r2SCAN+rVV10 predicts that monoclinic Ni₂V₂O₇ in C2/c (remark: not the ground state) has a net spin moment of 0.36 Bohr magnetons per atom.

hybrid DFT (HSE06) predicts that Nb3MnSi2Sn2 in P-6m2 (on the lattice of Nb3TiSi2Sn2) has a net spin moment of 0.35 Bohr magnetons per atom.

DFT-LDA gives trigonal Hf₂Mn₄Al₃ in P-3m1 (in the unit cell of Ti₂Mn₄Al₃) a net spin moment of 0.33 Bohr magnetons per atom.

hybrid DFT (HSE06) gives tetragonal AgKMnTe₂ in I-4m2 a net spin moment of 0.00 Bohr magnetons per atom.